First-principles data

1. Ca₂ScPd₃As₄ (P4̄m2), neutral As monovacancy (V_As) (site 2 of 3), 40-atom cell: HSE06 hybrid DFT density of states within about 0.4 eV of the Fermi level 0.284 states/eV per atom
2. ordered Ta₀.₅Nb₀.₅MoC (P3m1), neutral C monovacancy (V_C) (next to 3 Mo and 3 Nb), 24-atom cell: r2SCAN+SOC density of states within about 0.4 eV of the Fermi level 0.507 states/eV per atom
3. YMnGe (Pnma), substitutional Zn on the Mn site (Zn_Mn), 1 in 8: DFT (PBEsol) density of states within about 0.4 eV of the Fermi level 0.749 states/eV per atom, spin polarisation near the Fermi level -4.23 %, net spin moment of the cell 3.117 μB, largest spin moment on one atom 3.146 μB
4. Ti3Pt4Si4 (C2/m), Sn substituting for Si (next to 6 Pt and 3 Ti), 1 in 12: HSE06 hybrid DFT density of states within about 0.4 eV of the Fermi level 0.276 states/eV per atom